Simulation summary

Q: What does r2SCAN meta-GGA give for NaCuS (Cmcm)?
A: The formation energy is -0.74 eV per atom.

Q: What does r2SCAN+rVV10 give for Tl2PdI4Br2 (P21/c)?
A: The formation energy is -0.48 eV per atom.

Q: What does HSE06+D3 give for CuHgSeI (P2/m)?
A: The formation energy is -0.27 eV per atom.

Task: estimate the DFT (PBE) result for SrCa$_{5}$Sn$_{3}$ (P3m1).
Answer: formation energy -0.61 eV per atom

Q: What does r2SCAN+D4 give for PNH$_{3}$Cl$_{3}$ (Cm)?
A: The formation energy is -0.62 eV per atom.

Q: What does r2SCAN+U give for BiInO$_{3}$ (bismuth indate) (R3c)?
A: The formation energy is -1.62 eV per atom.

Task: estimate the DFT (PBE) result for Ca$_{8}$Ni (P$\bar{3}$m1).
Answer: formation energy -0.04 eV per atom

Task: estimate the DFT (PBE) result for U4Ga7Al6 (Im-3m).
Answer: formation energy -0.19 eV per atom

When FeCO3 (R-3c) is measured, the formation enthalpy is -740.57 kJ/mol (siderite, 298 K).
Task: estimate the r2SCAN meta-GGA result for siderite (iron(II) carbonate) (R$\bar{3}$c).
Answer: formation energy -1.44 eV per atom

In experiments on CaCO3 (marble (calcite), R-3c), the formation enthalpy is -1207 kJ/mol (298 K).
Q: What does DFT (PBE) give for vaterite calcium carbonate (Ama2 model)?
A: The formation energy is -2.23 eV per atom.

Task: estimate the r2SCAN meta-GGA result for BaCO$_{2}$F$_{2}$ (C2/m).
Answer: formation energy -2.73 eV per atom

Task: estimate the r2SCAN meta-GGA result for PdPtAu (Cmcm).
Answer: formation energy -0.02 eV per atom